DFT results

MnO2 [R-3m]
functional: r2SCAN+U+rVV10 shifted to the HSE06 gap
n<sub>∞</sub>: 2.49
high-frequency dielectric constant: 6.18
refractive index at a wavelength of 589 nm: 2.64
static electronic birefringence: 0.510
birefringence (λ = 589 nm): 0.584
Abbe number V<sub>d</sub>: 13
observed: MnO2 (pyrolusite, P42/mnm): refractive index 2.4 (at 589 nm)

intermetallic CaNbNi<sub>10</sub> [Pmmm]
functional: r²SCAN
calculated E<sub>gap</sub>: 0.0 eV